{"compound": "cubic V2SnO7", "space_group": "Pa-3", "method": "r2SCAN+U+rVV10", "mass per unit volume [g cm⁻³]": 3.32, "decomposition energy ΔEd (compound minus competing phases) [meV/atom]": 37}
{"compound": "monoclinic Co2Mn2GeSi", "space_group": "P2_1/m", "method": "r2SCAN meta-GGA", "bulk elastic modulus [GPa]": 164}
{"compound": "tetragonal Al5Ga4Co10Mn (132)", "space_group": "I4/m", "method": "RPBE", "H adsorption energy (RPBE) [eV]": -0.67, "N adsorption energy (RPBE) [eV]": -0.69, "difference in energy of adsorption (H minus N) at the GGA-RPBE level [eV]": 0.01}
{"compound": "monoclinic ZnCu16Gd7O32", "space_group": "P2", "method": "r2SCAN meta-GGA", "cell volume per atom [Å³/atom]": 11}